Crystal, System, Method, Remark, Bader charge of C with the core hole (hole charge included) [e], "Screening electrons gained by the adsorbate with the core hole (Bader count, which overstates charge transfer)"
amine-functionalized monoclinic HfO2(001) bearing 3.8 bridging NH2 and 3.8 bridging OH groups per square nanometer, "C atom (in CO2; bonded to 2 O, and to N of the surface) of reacted CO2 (turned into CH2NO2 (with NH2 from the slab, on Hf)), coverage 0.95 per nm²", r²SCAN on r²SCAN+rVV10 geometries, "the surface is metastable, as it has a lower form; other products may be lower; less sure, as electrons probably drifted into a level that the hole pulls down", 0.78, 1.00